Relaxed structures from a DFT study of Ti on Si's site at the perfect screw dislocation in Si (Fd-3m)

They can include metastable forms and reference structures, such as a clean host or a free molecule. Learned potentials proposed many of the starting structures, and made any amorphous part.

The defect in the dipole's cell (Si575Ti), relaxed in r2SCAN:
576
Lattice="20.3435 -18.8596 1.9249 19.8426 18.8596 -1.9245 0 0 15.3992" pbc="T T T"
Si 28.886 9.814 -0.956
Si 13.287 8.966 -0.687
Si 26.653 9.073 -0.733
Si 13.28 6.611 -0.624
Si 15.506 9.773 -0.55
Si 24.412 13.008 -0.574
Si 17.763 5.877 -0.459
Si 24.437 5.927 -0.53
Si 19.973 9.04 -0.491
Si 22.194 9.845 -0.534
Si 15.505 12.13 -0.518
Si 22.188 12.203 -0.483
Si 19.981 6.683 -0.449
Si 17.723 12.933 -0.443
Si 17.791 3.523 -0.319
Si 17.702 15.288 -0.312
Si 19.912 16.104 -0.291
Si 13.569 -0.452 0.049
Si 15.733 0.367 -0.028
Si 39.063 0.386 0.008
Si 19.851 18.455 -0.046
Si 5.597 0.441 0.08
Si 28.788 0.538 0.287
Si 24.658 -3.483 0.398
Si 13.503 -2.811 0.359
Si 5.487 2.785 0.358
Si 34.52 3.466 0.39
Si 26.877 -2.682 0.541
Si 32.302 2.645 0.512
Si 11.318 -3.702 0.643
Si 7.719 3.509 0.608
Si 11.305 -6.021 0.718
Si 7.713 5.884 0.705
Si 29.147 -6.669 0.841
Si 30.012 6.669 0.846
Si 30.016 9.028 0.921
Si 9.053 -6.687 1.043
Si 9.93 9.018 0.974
Si 9.928 6.653 1.052
Si 31.362 -5.9 1.187
Si 27.75 3.686 1.246
Si 27.761 6.005 1.171
Si 12.165 9.762 1.193
Si 25.544 9.848 1.24
Si 31.353 -3.526 1.282
Si 14.41 5.846 1.348
Si 25.544 12.212 1.3
Si 6.763 -2.665 1.378
Si 12.204 2.679 1.351
Si 16.632 6.646 1.441
Si 23.322 6.707 1.406
Si 16.627 9.002 1.391
Si 23.317 9.064 1.373
Si 18.847 9.806 1.433
Si 14.382 12.913 1.395
Si 4.545 -3.489 1.5
Si 33.585 -2.803 1.531
Si 25.565 2.796 1.53
Si 14.424 3.488 1.493
Si 21.103 5.904 1.483
Si 18.838 12.162 1.476
Si 21.056 12.967 1.465
Si 10.285 -0.55 1.602
Si 18.915 2.736 1.639
Si 21.126 3.548 1.616
Si 21.029 15.321 1.605
Si 33.474 -0.458 1.809
Si 25.5 0.438 1.841
Si 23.335 -0.379 1.919
Si 2.2 0.408 1.907
Si 12.404 0.354 1.883
Si 18.988 0.386 1.904
Si 35.699 0.359 1.909
Si 16.78 -0.428 1.954
Si 6.677 -0.34 2.027
Si 19.158 -16.121 2.179
Si 21.376 -15.314 2.21
Si 21.279 -3.538 2.211
Si 16.829 -2.78 2.186
Si 21.356 -12.959 2.34
Si 19.082 -6.678 2.346
Si 14.618 -3.588 2.29
Si 23.491 -2.72 2.257
Si 35.655 2.702 2.264
Si 4.364 3.573 2.286
Si 16.874 -12.224 2.375
Si 23.574 -12.146 2.409
Si 16.829 -9.866 2.445
Si 14.629 -5.943 2.421
Si 21.31 -5.892 2.353
Si 14.651 -13.029 2.465
Si 23.62 -9.788 2.476
Si 19.016 -9.023 2.487
Si 25.799 -6.622 2.519
Si 10.154 -2.773 2.51
Si 12.407 -9.091 2.624
Si 25.827 -8.979 2.603
Si 12.414 -6.742 2.63
Si 28.045 -3.491 2.586
Si 31.15 3.479 2.557
Si 28.035 -5.859 2.706
Si 8.814 2.868 2.655
Si 31.147 5.844 2.696
Si 28.803 0.561 2.809
Si 8.711 0.562 2.93
Si 28.888 9.828 2.901
Si 7.933 -5.868 3.035
Si 11.06 5.85 3.045
Si 32.511 -6.747 3.11
Si 28.903 2.866 3.086
Si 26.659 9.073 3.145
Si 7.946 -3.499 3.153
Si 30.252 -2.769 3.23
Si 11.062 3.484 3.183
Si 13.284 6.636 3.232
Si 26.66 6.716 3.158
Si 13.28 8.999 3.169
Si 24.437 5.932 3.329
Si 15.506 9.781 3.3
Si 22.191 9.837 3.313
Si 15.498 12.138 3.332
Si 24.409 12.995 3.264
Si 34.713 -3.591 3.449
Si 17.757 5.869 3.388
Si 19.976 6.677 3.397
Si 19.97 9.033 3.355
Si 22.187 12.194 3.363
Si 17.717 12.941 3.409
Si 3.396 -2.722 3.483
Si 15.563 2.7 3.475
Si 17.78 3.513 3.526
Si 24.454 3.578 3.455
Si 17.693 15.297 3.541
Si 36.925 -2.785 3.552
Si 22.244 2.769 3.563
Si 19.905 16.107 3.563
Si 26.768 -0.34 3.712
Si 3.244 -0.383 3.821
Si 36.875 -0.432 3.783
Si 15.604 0.358 3.829
Si 22.291 0.419 3.832
Si 39.082 0.384 3.833
Si 19.832 18.457 3.828
Si 13.379 -0.458 3.93
Si 20.101 -0.399 3.859
Si 5.408 0.435 3.899
Si 32.499 0.356 3.857
Si 22.501 -16.104 4.105
Si 18.03 -15.346 4.138
Si 17.947 -3.554 4.132
Si 20.162 -2.75 4.106
Si 30.38 -0.547 4.138
Si 24.638 -3.485 4.244
Si 13.488 -2.803 4.208
Si 5.475 2.794 4.211
Si 18.004 -12.989 4.276
Si 24.692 -12.932 4.337
Si 20.224 -12.179 4.265
Si 20.224 -9.822 4.332
Si 15.752 -6.726 4.333
Si 22.442 -6.655 4.302
Si 17.967 -5.905 4.263
Si 34.518 3.487 4.251
Si 13.532 -12.244 4.437
Si 15.724 -9.084 4.382
Si 22.449 -9.013 4.356
Si 24.665 -5.847 4.397
Si 26.857 -2.664 4.363
Si 32.296 2.68 4.39
Si 26.916 -12.151 4.51
Si 13.514 -9.89 4.512
Si 26.938 -9.795 4.537
Si 11.257 -3.526 4.458
Si 7.66 3.684 4.496
Si 11.263 -5.901 4.555
Si 7.673 6.003 4.572
Si 29.153 -6.683 4.697
Si 30.015 6.651 4.688
Si 29.159 -9.042 4.778
Si 9.941 9.025 4.831
Si 30.007 9.014 4.769
Si 9.048 -6.668 4.902
Si 9.926 6.667 4.899
Si 31.404 -6.02 5.022
Si 27.8 5.883 5.035
Si 31.415 -3.701 5.096
Si 27.809 3.509 5.132
Si 12.167 9.778 5.074
Si 25.527 9.872 5.088
Si 6.773 -2.698 5.197
Si 12.214 2.649 5.228
Si 14.41 5.834 5.194
Si 16.628 9 5.239
Si 23.31 9.066 5.224
Si 25.53 12.225 5.155
Si 4.553 -3.508 5.336
Si 14.433 3.472 5.346
Si 21.095 5.908 5.332
Si 16.632 6.641 5.29
Si 23.313 6.71 5.257
Si 18.85 9.805 5.281
Si 18.843 12.162 5.322
Si 14.384 12.914 5.255
Si 21.063 12.97 5.312
Si 33.599 -2.811 5.38
Si 25.578 2.786 5.381
Si 21.04 15.327 5.449
Si 8.692 0.531 5.451
Si 18.906 2.738 5.485
Si 21.117 3.553 5.463
Si 33.664 -0.453 5.69
Si 6.573 -0.374 5.731
Si 18.967 0.387 5.731
Si 25.688 0.442 5.659
Si 16.776 -0.427 5.76
Si 23.463 -0.372 5.76
Si 2.197 0.412 5.803
Si 35.829 0.361 5.767
Si 12.3 0.324 5.877
Si 19.166 -16.125 6.023
Si 21.378 -15.317 6.046
Si 16.82 -2.776 6.031
Si 14.612 -3.593 6.135
Si 21.289 -3.528 6.064
Si 23.506 -2.715 6.115
Si 35.675 2.701 6.105
Si 4.359 3.574 6.14
Si 21.354 -12.959 6.176
Si 16.881 -12.212 6.225
Si 19.1 -9.05 6.247
Si 19.093 -6.692 6.189
Si 21.313 -5.885 6.202
Si 14.658 -13.016 6.324
Si 23.573 -12.154 6.257
Si 16.875 -9.855 6.277
Si 23.57 -9.797 6.294
Si 14.628 -5.948 6.261
Si 25.798 -9.015 6.426
Si 12.404 -6.732 6.433
Si 25.789 -6.652 6.36
Si 28.01 -3.5 6.408
Si 8.824 2.753 6.362
Si 31.122 3.481 6.435
Si 12.391 -9.089 6.452
Si 28.014 -5.866 6.548
Si 10.162 -2.883 6.504
Si 31.132 5.85 6.554
Si 30.36 -0.578 6.659
Si 28.879 9.814 6.745
Si 10.267 -0.578 6.781
Si 7.916 -5.863 6.894
Si 30.258 -2.884 6.935
Si 11.045 5.845 6.888
Si 32.506 -6.727 7.009
Si 7.915 -3.498 7.033
Si 11.031 3.478 7.006
Si 26.649 6.724 6.96
Si 13.291 8.966 7.013
Si 26.648 9.073 6.967
Si 28.914 2.756 7.078
Si 13.282 6.611 7.076
Si 15.508 9.773 7.15
Si 24.411 13.008 7.126
Si 17.763 5.878 7.241
Si 24.435 5.926 7.169
Si 19.973 9.04 7.208
Si 22.194 9.845 7.166
Si 15.505 12.13 7.181
Si 22.188 12.203 7.216
Si 34.71 -3.592 7.305
Si 3.416 -2.726 7.321
Si 15.579 2.712 7.334
Si 24.448 3.571 7.299
Si 19.981 6.684 7.251
Si 17.723 12.932 7.256
Si 36.919 -2.784 7.413
Si 22.236 2.767 7.403
Si 17.79 3.524 7.38
Si 17.701 15.287 7.386
Si 19.912 16.102 7.408
Si 32.394 0.322 7.561
Si 22.287 0.414 7.634
Si 13.569 -0.451 7.749
Si 3.376 -0.385 7.672
Si 20.08 -0.402 7.685
Si 26.664 -0.371 7.706
Si 36.873 -0.434 7.681
Si 15.731 0.372 7.671
Si 39.062 0.384 7.707
Si 19.851 18.453 7.652
Si 5.598 0.439 7.778
Si 22.491 -16.094 7.959
Si 18.042 -15.34 7.982
Si 17.941 -3.562 7.972
Si 20.153 -2.752 7.95
Si 28.783 0.532 7.986
Si 18.013 -12.985 8.122
Si 20.232 -12.181 8.109
Si 17.964 -5.919 8.104
Si 24.645 -3.504 8.097
Si 13.501 -2.81 8.059
Si 5.489 2.784 8.056
Si 34.524 3.469 8.088
Si 24.69 -12.929 8.195
Si 20.225 -9.825 8.156
Si 15.748 -9.082 8.217
Si 22.446 -9.019 8.202
Si 15.744 -6.724 8.183
Si 22.438 -6.662 8.15
Si 24.662 -5.862 8.243
Si 26.866 -2.695 8.24
Si 32.305 2.647 8.21
Si 13.522 -12.231 8.288
Si 13.519 -9.867 8.349
Si 11.316 -3.701 8.343
Si 7.72 3.508 8.307
Si 26.906 -12.129 8.406
Si 26.912 -9.778 8.4
Si 11.303 -6.02 8.418
Si 7.713 5.883 8.403
Si 29.146 -6.67 8.541
Si 30.011 6.669 8.545
Si 29.148 -9.034 8.621
Si 30.011 9.028 8.618
Si 9.052 -6.686 8.743
Si 9.933 9.017 8.671
Si 9.928 6.653 8.751
Si 31.361 -5.901 8.887
Si 27.748 3.684 8.945
Si 27.76 6.003 8.871
Si 12.167 9.761 8.892
Si 25.542 9.849 8.941
Si 31.352 -3.526 8.982
Si 14.41 5.847 9.048
Si 25.543 12.213 9.001
Si 6.763 -2.665 9.078
Si 12.204 2.679 9.051
Si 16.633 6.646 9.141
Si 23.322 6.708 9.106
Si 16.628 9.002 9.092
Si 23.316 9.065 9.074
Si 18.847 9.807 9.133
Si 14.381 12.912 9.094
Si 4.545 -3.489 9.2
Si 33.584 -2.804 9.231
Si 25.564 2.794 9.229
Si 14.424 3.489 9.194
Si 21.103 5.904 9.183
Si 18.839 12.162 9.176
Si 21.056 12.967 9.165
Si 10.285 -0.549 9.302
Si 18.915 2.738 9.339
Si 21.126 3.548 9.316
Si 21.029 15.321 9.305
Si 33.473 -0.459 9.508
Si 25.499 0.435 9.54
Si 23.334 -0.381 9.617
Si 2.203 0.401 9.597
Si 12.403 0.355 9.583
Si 18.987 0.388 9.604
Si 35.698 0.357 9.608
Si 16.778 -0.423 9.651
Si 6.676 -0.34 9.726
Si 19.158 -16.124 9.877
Si 21.37 -15.31 9.898
Si 21.277 -3.539 9.909
Si 16.826 -2.773 9.879
Si 21.348 -12.954 10.028
Si 19.087 -6.699 10.036
Si 21.306 -5.893 10.049
Si 14.617 -3.587 9.989
Si 23.488 -2.723 9.956
Si 35.654 2.701 9.963
Si 4.364 3.572 9.982
Si 16.879 -12.222 10.07
Si 23.566 -12.148 10.109
Si 16.872 -9.863 10.125
Si 23.568 -9.79 10.145
Si 19.095 -9.059 10.068
Si 14.629 -5.943 10.119
Si 14.655 -13.027 10.162
Si 25.792 -6.627 10.215
Si 10.153 -2.773 10.211
Si 12.401 -9.091 10.317
Si 25.789 -8.983 10.28
Si 12.413 -6.742 10.329
Si 28.04 -3.495 10.285
Si 31.15 3.478 10.255
Si 28.029 -5.863 10.404
Si 8.814 2.868 10.355
Si 31.148 5.844 10.394
Si 28.801 0.559 10.507
Si 8.71 0.562 10.631
Si 28.889 9.828 10.6
Si 7.932 -5.867 10.735
Si 11.06 5.85 10.745
Si 32.51 -6.748 10.81
Si 28.903 2.865 10.784
Si 26.659 9.073 10.845
Si 7.945 -3.498 10.854
Si 30.248 -2.773 10.928
Si 11.061 3.484 10.883
Si 13.284 6.636 10.932
Si 26.66 6.715 10.857
Si 13.28 8.999 10.869
Si 24.437 5.932 11.028
Si 15.506 9.781 11
Si 22.191 9.838 11.014
Si 15.498 12.137 11.032
Si 24.408 12.998 10.965
Si 34.712 -3.593 11.148
Si 17.757 5.869 11.088
Si 19.976 6.677 11.097
Si 19.97 9.033 11.056
Si 22.187 12.195 11.063
Si 17.717 12.941 11.109
Si 3.395 -2.72 11.182
Si 15.563 2.7 11.175
Si 17.78 3.513 11.226
Si 24.454 3.578 11.154
Si 17.693 15.296 11.241
Si 36.924 -2.788 11.251
Si 22.244 2.769 11.262
Si 19.905 16.107 11.263
Si 26.768 -0.34 11.411
Si 3.242 -0.38 11.52
Si 36.873 -0.436 11.481
Si 15.604 0.358 11.529
Si 22.291 0.419 11.53
Si 39.08 0.38 11.532
Si 19.832 18.457 11.528
Si 13.38 -0.458 11.63
Si 20.101 -0.399 11.558
Si 5.407 0.436 11.598
Si 32.496 0.353 11.556
Si 22.504 -16.114 11.785
Si 18.03 -15.349 11.836
Si 17.945 -3.551 11.816
Si 20.162 -2.75 11.803
Si 30.378 -0.55 11.836
Si 17.964 -5.9 11.942
Si 24.637 -3.486 11.943
Si 13.488 -2.803 11.907
Si 5.474 2.794 11.909
Si 34.515 3.483 11.949
Si 18.005 -12.992 11.973
Si 24.69 -12.933 12.034
Si 20.225 -12.186 11.961
Si 20.222 -9.826 11.985
Si 15.752 -6.726 12.031
Si 22.439 -6.656 11.998
Si 13.533 -12.245 12.132
Si 15.731 -9.085 12.056
Si 22.443 -9.015 12.053
Si 24.662 -5.848 12.095
Si 26.856 -2.665 12.061
Si 32.294 2.677 12.088
Si 26.914 -12.151 12.206
Si 13.519 -9.892 12.194
Si 26.926 -9.796 12.213
Si 11.257 -3.526 12.157
Si 7.659 3.685 12.194
Si 11.263 -5.901 12.254
Si 7.672 6.004 12.27
Si 29.15 -6.685 12.394
Si 30.017 6.651 12.387
Si 29.151 -9.043 12.466
Si 9.935 9.026 12.525
Si 30.014 9.014 12.464
Si 9.048 -6.668 12.601
Si 9.924 6.668 12.597
Si 31.401 -6.023 12.72
Si 27.802 5.884 12.734
Si 31.411 -3.705 12.794
Si 27.81 3.51 12.83
Si 12.162 9.778 12.771
Si 25.529 9.872 12.788
Si 6.773 -2.697 12.898
Si 12.214 2.649 12.928
Si 14.409 5.833 12.895
Si 16.627 9 12.939
Si 23.311 9.066 12.924
Si 25.53 12.225 12.854
Si 4.552 -3.505 13.037
Si 14.433 3.471 13.047
Si 21.096 5.907 13.032
Si 16.632 6.641 12.99
Si 23.313 6.71 12.957
Si 18.849 9.805 12.981
Si 18.843 12.163 13.022
Si 14.384 12.913 12.954
Si 21.063 12.971 13.012
Si 33.595 -2.818 13.078
Si 25.579 2.788 13.08
Si 21.04 15.328 13.149
Si 8.691 0.532 13.152
Si 18.906 2.737 13.185
Si 21.117 3.552 13.163
Si 33.658 -0.461 13.389
Si 6.572 -0.373 13.431
Si 18.968 0.385 13.43
Si 25.69 0.445 13.357
Si 16.777 -0.431 13.458
Si 23.464 -0.37 13.459
Si 35.822 0.348 13.465
Si 2.196 0.413 13.505
Si 12.301 0.324 13.577
Si 19.163 -16.131 13.722
Si 21.387 -15.347 13.726
Si 16.822 -2.781 13.725
Si 21.369 -13 13.849
Si 19.031 -9.002 13.829
Si 14.613 -3.593 13.833
Si 21.291 -3.526 13.762
Si 23.508 -2.711 13.814
Si 35.659 2.683 13.805
Si 4.359 3.573 13.839
Si 16.878 -12.216 13.92
Si 19.083 -6.66 13.874
Si 21.316 -5.883 13.899
Si 14.657 -13.018 14.022
Si 23.575 -12.159 13.958
Si 16.844 -9.858 13.966
Si 23.587 -9.801 13.978
Si 14.628 -5.948 13.959
Si 12.4 -9.09 14.143
Si 25.811 -9.017 14.112
Si 12.405 -6.733 14.131
Si 25.789 -6.652 14.058
Si 28.01 -3.499 14.107
Si 8.822 2.755 14.061
Si 31.123 3.482 14.134
Si 28.014 -5.867 14.246
Si 10.163 -2.883 14.204
Si 31.134 5.851 14.253
Si 30.358 -0.579 14.357
Si 10.267 -0.578 14.48
Si 7.917 -5.863 14.593
Si 30.258 -2.885 14.634
Si 11.043 5.846 14.587
Si 32.505 -6.727 14.708
Si 7.916 -3.498 14.732
Si 11.03 3.478 14.705
Si 26.651 6.725 14.659
Si 28.916 2.76 14.777
Si 34.709 -3.593 15.004
Si 3.415 -2.722 15.023
Si 15.58 2.708 15.033
Si 24.449 3.572 14.999
Si 36.92 -2.784 15.113
Si 22.237 2.767 15.103
Si 32.393 0.32 15.261
Si 22.287 0.414 15.334
Si 3.373 -0.379 15.377
Si 20.081 -0.403 15.384
Si 26.67 -0.362 15.405
Si 36.873 -0.435 15.381
Si 22.49 -16.093 15.66
Si 18.022 -15.364 15.682
Si 17.94 -3.562 15.672
Si 20.154 -2.754 15.65
Si 17.984 -13.016 15.821
Si 20.225 -12.325 15.779
Si 17.961 -5.918 15.804
Si 24.693 -12.931 15.895
Ti 20.248 -9.824 15.858
Si 15.742 -9.08 15.918
Si 22.599 -8.963 15.931
Si 15.742 -6.723 15.883
Si 22.463 -6.625 15.85
Si 24.682 -5.834 15.943
Si 13.523 -12.231 15.987
Si 13.516 -9.866 16.049
Si 26.908 -12.128 16.106
Si 26.914 -9.777 16.099
Si 29.149 -9.033 16.319
